DFT results

SrMg3Ga2 (No. 12) | r²SCAN | bulk modulus 42 GPa